crystal, case, functional, d(O–Y) at the defect [Å]
alpha-CaF2, "oxygen-yttrium pair (OF–YCa), q = 0, C3v", PBEsol at r2SCAN's lattice, 2.099